Simulation summary

Compound	Space group	Case	Method	Remark	Result
nickel	No. 225	open [11-2] step on the (111) surface, obtained from the unreconstructed stepped (465) surface with single-layer steps and 12.2 Å terraces	r²SCAN+rVV10 on rescaled PBEsol geometries	such dipoles came out smaller than the few measured ones	step dipole moment per repeat unit (positive when it reduces the work function) 0.319 D
osmium	No. 194	stretched along [10-10], otherwise unconstrained	r²SCAN	this method missed its lab check; in r2SCAN an instability sets in before the peak	ideal strength in tension (first peak of the true stress vs. strain curve) 53.1 GPa; ideal strength to Young's modulus ratio 0.077
activated complex through which Mo(CH<sub>2</sub>CHCH<sub>2</sub>)<sub>4</sub> and Al(CH<sub>3</sub>)<sub>3</sub> exchange ligands in the gas phase to form Mo(CH<sub>2</sub>CHCH<sub>2</sub>)<sub>3</sub>(CH<sub>3</sub>) and Al(CH<sub>2</sub>CHCH<sub>2</sub>)(CH<sub>3</sub>)<sub>2</sub>	-	on the singlet potential energy surface	ωB97X-D3(BJ)	-	abs(ν<sub>imag</sub>) 436 cm-1; net Hirshfeld charge on the first reactant moiety 0.15 e
aqueous cleavage of the Si-O bond of Si(OH)3-OH by F⁻ with NH4⁺	-	reactants plus 3 explicit H2O, preformed etchant complex conc. 1 M, associative mechanism, alt. to lowest path found	ωB97M-V/C-PCM//B3LYP-D4	this method missed its lab check; a structure keeps a stray imaginary mode	Gibbs energy of activation at 25 °C taken as the largest increase from the reactants or any preceding minimum 47.2 kJ mol⁻¹
cubic diamond (carbon)	-	platinum substitutional, charge +1, spin 1/2, about C3v symmetry, nucleus: C with 4 C at 1.52 to 1.55 Å, 5.45 Å from the atom with the most spin, mean of 3 alike	r²SCAN on HSE06 geometries	in a test radical the isotropic part was over 25% off the all-electron value	A<sub>iso</sub>(¹³C) 12.3 MHz; anisotropic ¹³C HFC A<sub>aniso</sub> (A∥ = A<sub>iso</sub> + 2A_aniso) 1.43 MHz
H interstitial near the amorphous Al<sub>2</sub>O<sub>3</sub>/monolayer MoS<sub>2</sub> interface	-	d = 6.5 Å from interface 1 into a-Al<sub>2</sub>O<sub>3</sub>, bonding: 1 O (q = +1), 2 Al (q = -1)	HISS	one site in one model; one charge is only metastable; its depth differs with its charge; the same calculation in HSE06 missed its lab check	+1/-1 transition energy above the valence-band top of single-layer MoS<sub>2</sub> 2.46 eV
diamond cubic Si	Fd-3m	B on Si's site next to Ga on Si's site, net spin 1 μB at charge -1 and 0 μB at charge -2	DD-r²SCAN	the pair isn't bound at some charges; such values missed their lab check	effective phonon energy ħΩ in charge state -1, along the -1/-2 configuration coordinate 23 meV; relaxation energy in charge state -2, from the equilibrium geometry of charge state -1 0.19 eV; Huang–Rhys factor for lattice relaxation after the charge-state change -1 → -2, evaluated in charge state -2 5.6; effective phonon energy ħΩ in charge state -2, along the -1/-2 configuration coordinate 34 meV; 0 K emission peak width (FWHM) for capture of a CBM electron by the -1 charge state 0.19 eV
monoclinic zirconium(IV) oxide	No. 14	substitutional nickel impurity at the zirconium site, charge 0, spin 1, about C1 symmetry, nucleus: O with 1 Ni at 1.86 Å and 2 Zr at 2.07 to 2.08 Å, 1.86 Å from the atom with the most spin	HSE06	a lower, rearranged state exists	smallest-magnitude principal value of the ¹⁷O hyperfine tensor -5.77 MHz; ¹⁷O principal hyperfine coupling constant (middle by magnitude) 7.26 MHz; largest-magnitude principal value of the ¹⁷O hyperfine tensor -7.97 MHz; core-polarization contribution to the ¹⁷O isotropic hyperfine coupling constant -4.03 MHz
amorphous In-Ga-Zn oxide (In:Ga:Zn = 1:4:1)	-	O atom (bonded to 2 In and 1 Ga; 3.40 Å from the defect) at an O vacancy holding one H (charge +1; as H on metal; the missing O was bonded to 2 Ga and 1 Zn; nearest metals Ga at 1.9 Å, Ga at 1.9 Å, Zn at 2.3 Å, Zn at 3.6 Å and Zn at 3.7 Å)	r²SCAN	such values missed their lab check; a learned potential made the glass	¹⁷O quadrupole coupling constant (C_Q) 5.21 MHz; EFG asymmetry parameter η 0.48
gas-phase abstraction Ru(Me-amd)2(CO)2 + OH → Ru(CH3NC(CH2)NCH3)(Me-amd)(CO)2 + H2O	-	Me-amd: N,N'-dimethylacetamidinate	ωB97X-D3(BJ)	-	q<sub>Hirshfeld</sub>(Ru) in product 1 0.42 e; r_O–H (new bond in product 2) 0.96 Å; Mayer bond order of the new O-H bond in the second product 1.00; charge on the oxygen centre in the second product by Hirshfeld partitioning -0.33 e
amorphous In-Ga-Zn oxide (In:Ga:Zn = 1:2:1)	-	Ga atom (bonded to 5 O; 3.56 Å from the defect) at interstitial H (charge +1; as a hydroxyl; nearest metals Ga at 2.3 Å, In at 2.6 Å, Ga at 2.8 Å, Ga at 2.8 Å and Ga at 2.9 Å)	r²SCAN	not checked against measurements; a learned potential made the glass; without the cell's charged background, about 0.2 eV higher per unit of positive charge; with the core hole its sign may differ	Ga 1s XPS binding energy shift (initial-state approximation) referenced to the mean of all Ga sites in the defect-free film 0.24 eV; Ga 1s binding energy shift in the initial-state approximation, relative to the same atom without the defect 0.01 eV
a-InGaO (In:Ga = 1:1)	-	O atom (neighbours In at 2.04 Å (which has 5 O), In at 2.05 Å (5 O), In at 2.22 Å (5 O); 2.55 Å from the defect) at an O vacancy holding one H (charge -1; as H on metal; the missing O was bonded to 3 In and 1 Ga; nearest metals In at 1.6 Å, Ga at 1.7 Å, In at 2.4 Å, In at 2.4 Å and Ga at 3.6 Å)	r²SCAN	not checked against measurements; a learned potential made the glass; metals trap two of the electrons, and in HSE06 such forms are almost never as stable as charge +1; without the cell's charged background, about 0.2 eV higher per unit of positive charge; with the core hole its sign may differ	O 1s XPS binding energy shift (initial-state approximation) referenced to the mean of all O sites in the defect-free film -0.44 eV; O 1s binding energy shift in the initial-state approximation, relative to the same atom without the defect 0.33 eV
isolated Ir adatom on Au(111) at an A step (square microfacet)	-	-	r²SCAN+rVV10	this method missed its lab check on barriers; the adatom is metastable, as it's lower once it enters or rearranges the surface	terrace hopping barrier, upper terrace 0.189 eV; barrier to adatom hopping along the ascending step edge, on the lower terrace side 0.858 eV; barrier for adatom descent by rolling over the step edge, from the upper-edge site 0.603 eV; ΔE<sub>ES</sub> for the hopping mechanism, E<sub>TS</sub>(descent) − E<sub>TS</sub>(terrace) 0.253 eV; descent saddle-point energy for the exchange mechanism, relative to the upper-edge adsorption site 0.007 eV; saddle-point energy for step descent by exchange relative to the terrace-diffusion saddle point -0.343 eV
the reaction Hf(NH2)F2* → Hf(HF)(NH)F* on Hf/N-terminated HfN(100)	-	-	rev-vdW-DF2	this method puts whole depositions too far uphill	ΔE of reaction with adsorbates at infinite separation 2.04 eV
V_N near the Al<sub>2</sub>SiO<sub>5</sub>/GaN(0001) interface	-	GaN (000-1) N-face against Al<sub>2</sub>SiO<sub>5</sub>, interface 2, 0.8 Å into GaN, site bonded to 3 Ga + 1 Si	r²SCAN	one site in one model; a metastable level in HSE06; includes a wider rearrangement of the stack; the same calculation in HSE06 missed its lab check	(+3/+2) charge transition level above the VBM of GaN 0.19 eV; (+2/+1) charge transition level above the VBM of GaN 0.16 eV
Si<sub>0.5</sub>Ge<sub>0.5</sub>(100)-2×1 with 1 ML of Cl (one on every dimer atom)	-	Hf atom (in C8H24HfN4; bonded to 4 N, and to Cl of the surface) of reacted Hf(NMe2)4 (turned into C8H24ClHfN4 (with Cl from the slab, on Si)), 0.82 nm⁻² coverage	r²SCAN ΔSCF on r²SCAN+rVV10 geometries	its lab check passed, but had no case like this; one random arrangement of the alloy; its calibration, in a metal, may not carry over; other products may be lower; less sure for a transition metal in a compound	Hf 4f7/2 core ionization energy (relative to the vacuum level of the surface with no adsorbate, calibrated using one experimental peak) 20.70 eV
gaseous S(NHMe)(NEtMe)	-	name: (ethylmethylamido)(methylamido)sulfur	binary-encounter-Bethe (BEB) theory on G0W0 levels//ωB97X-D3(BJ)	not checked against measurements	total electron-impact ionization cross section Q<sub>ion</sub>(70 eV) 21.0 Å²; total electron-impact ionization cross section Q<sub>ion</sub>(100 eV) 20.3 Å²; total electron-impact ionization cross section Q<sub>ion</sub>(200 eV) 15.9 Å²; total electron-impact ionization cross section Q<sub>ion</sub>(500 eV) 9.27 Å²; total electron-impact ionization cross section Q<sub>ion</sub>(1000 eV) 5.59 Å²
HfO<sub>2</sub>/GaN(0001) stack	-	O vacancy (charge 0; 2.5 Å into the amorphous HfO2 from the interface at the Ga face (0001) of GaN; nearest its centre are O at 0.8 Å, Hf at 1.9 Å and O at 2.2 Å) in a stack	PBEsol on HSE06 geometries	atoms' shifts narrowly missed their lab check; one small model of the interface; atoms move off their sites	defect-induced Hf 4f core-level binding energy shift (initial-state approximation, single atom at 3.4 Å from the defect centre, lower-valued of 2 groups there) -0.03 eV; defect-induced Hf 4f core-level binding energy shift (initial-state approximation, single atom at 3.4 Å from the defect centre, higher-valued of 2 groups there) 0.04 eV; defect-induced initial-state O 1s CLS of a single atom at 3.4 Å from the centre of the defect -0.03 eV; defect-induced initial-state O 1s binding-energy shift averaged over 2 atoms 3.7 Å from the defect center 0.15 eV
reaction Al(CH3CH(CH2)CH3)2(dmap)* → Al(CH3CH(CH2)CH3)2* + dmap* on Al-terminated NiAl(100)	-	dmap: 1-dimethylamino-2-propoxide	harmonic transition-state theory on rev-vdW-DF2	this method missed its lab check on barriers	log10(k<sub>1</sub>/s⁻¹), forward step, T = 200 °C 6.3; log10(k<sub>1</sub>/s⁻¹), forward step, T = 300 °C 7.7; log10(k<sub>1</sub>/s⁻¹), forward step, T = 400 °C 8.7; log10 k<sub>b</sub> (s⁻¹ per site, unit coverages) at 300 °C 5.9; log10 of the reaction probability per gas-surface collision at 300 °C 0.0
beta-trisilicon tetranitride	No. 176	vacancy-carbon pair (V<sub>N</sub>–C<sub>Si</sub>), N site with 3 Si ligands, mean bond length 1.74 Å, net spin moment 1 μB when the charge is -2 and 0 μB when it is -3, metastable geometry at charge -2	HISS	it has rearranged away from the named sites; the same atoms are lower as another defect; such values missed their lab check	relaxation energy in charge state -2, from the equilibrium geometry of charge state -3 1.47 eV; Huang–Rhys factor for lattice relaxation after the charge-state change -3 → -2, evaluated in charge state -2 23; effective phonon energy ħΩ in charge state -2, along the -2/-3 configuration coordinate 60 meV; relaxation energy in charge state -3, from the equilibrium geometry of charge state -2 1.07 eV; Huang–Rhys factor for lattice relaxation after the charge-state change -2 → -3, evaluated in charge state -3 16; effective phonon energy ħΩ in charge state -3, along the -2/-3 configuration coordinate 58 meV
monoclinic hafnium(IV) oxide	No. 14	lutetium-carbon pair (Lu<sub>Hf</sub>–C<sub>O</sub>), charge +2, spin 1/2, on the O site with 3 Hf at a mean 2.08 Å, about C1 symmetry, nucleus: Hf with 6 O at 2.06 to 2.22 Å and 1 C at 2.30 Å, 2.3 Å from the atom with the most spin	r²SCAN on HSE06 geometries	-	local spin population from Voronoi analysis 0.096 electrons
first intermediate in the aqueous cleavage of the Si-N bond of Si(OSiH3)(NH2)2-NHSiH3 (a cluster model of silicon oxynitride) by HF2⁻ with NH4⁺	-	3 further explicit waters, etchant at 1 mol/L, its parts already together, associative path; at this point: adduct	B3LYP-D4/C-PCM	-	silicon–nitrogen separation along the bond to the leaving group 1.734 Å; Si-F bond length (entering group) 1.736 Å; angle between the newly formed bond and the leaving-group bond 90 degrees
clean (110) surface of tungsten	-	surface W atom (bonded to 10 W, and to C of the adsorbate; level with the adsorbate-free surface's top heavy atom) beside intact adsorbed Ta(NMe2)5, 0.88 nm⁻² coverage	r²SCAN+rVV10	partly dissociated, with a bond stretched by over 18%; at best metastable, as a reacted form is lower	shortest W-W bond distance 2.68 Å; largest bonded W–W distance 3.19 Å; distance from surface W to the bonded C atom of the adsorbate 2.63 Å
gas-phase reaction WOCl<sub>2</sub>I<sub>2</sub> + HI → WOClI<sub>3</sub> + HCl	-	-	ωB97X-D3(BJ)	-	distance between the newly bonded W and I atoms in the first product 2.63 Å; Mayer bond index for the W-I bond formed in the first product 1.11; q<sub>Hirshfeld</sub>(W) in product 1 0.53 e; r_H–Cl (new bond in product 2) 1.28 Å; Mayer bond order of the new H-Cl bond in the second product 0.99
rearranged form of bare C54-TiSi2(001), after adsorbing 5.1 F per nm²	-	reaction F(g) → F(surface), 1.57 nm² cell	RPBE//r²SCAN+rVV10	not checked against measurements; a rebuilt layer, which a real surface needn't reach	ΔE<sub>r</sub> averaged over coverage from 0 to this value -5.16 eV
clean (100) surface of TiN	-	surface N atom (bonded to 5 Ti, and to Si of the adsorbate; 0.1 Å above the adsorbate-free surface's top heavy atom) beside intact adsorbed SiF2, 0.86 nm⁻² coverage	r²SCAN on r²SCAN+rVV10 geometries	-	ground-state q<sub>Bader</sub>(N) -2.05 e; Bader atomic charge q(N) in the core-hole final state, hole charge counted -1.65 e
tetragonal SrTiO<sub>3</sub>(001) with SrO termination, initially bare, after exchange of 9.9 O/nm², each for 2 F	-	removal of one surface atom as SrF2(g), 1.21 nm^2 surface supercell	rev-vdW-DF2//r²SCAN+rVV10	not checked against measurements; a rebuilt layer, which a real surface needn't reach; an upper bound	removal energy at the easiest site found, with any ligands taken from the surface 4.75 eV
Si–C bond cleavage in SiF<sub>3</sub>-CH<sub>2</sub>CH<sub>2</sub>SiH<sub>3</sub> (SiC or SiCO cluster model) via acid hydrolysis with H<sub>3</sub>O⁺ in water	-	microsolvated by 3 extra waters, 1 mol/L etchant, associative route	ωB97M-V/C-PCM//B3LYP-D4	this method missed its lab check; the change with temperature is unreliable; probably too high, as the hydronium must stay beside the bond	log10 of the pseudo-first-order Eyring rate constant per bond in s⁻¹ at 80 °C and 1 mol/L etchant -18.1; log10 of the pseudo-first-order Eyring rate constant per bond in s⁻¹ at 160 °C and 1 mol/L etchant -14.4
oxygen vacancy in amorphous indium–silicon oxide (In:Si atomic ratio 5:1)	-	-	r²SCAN	a learned potential made the glass; probably too shallow; leaves out levels buried in the valence band; some of its traps are shallow in r2SCAN, and may ionise in a larger cell	site-to-site standard deviation of the filled Kohn-Sham defect level, q = 0 0.37 eV
tantalum(III) nitride	No. 187	substitutional indium impurity at the tantalum site	r²SCAN	not checked against measurements	In impurity formation energy, referenced to bulk In and bulk Ta 5.32 eV
the reaction HI* + O* → OH* + I* on Al-terminated Ni2Al3(10-11)	-	-	optB88-vdW//rev-vdW-DF2	not checked against measurements	ΔE of reaction with adsorbates at infinite separation -1.42 eV
added chlorine atom in amorphous TaC	-	averaged over cells, excluding ZPE	r²SCAN	not checked against measurements; a site's energy may be too low, if the glass itself settled; a most stable site has a host atom moved to another place, and a lower one may have been missed; an unconverged hop may be higher; leaves out a cell with no converged saddle; for H in metallic glasses such barriers are mostly above the measured ones; a learned potential made the glass	diffusion barrier 3.91 eV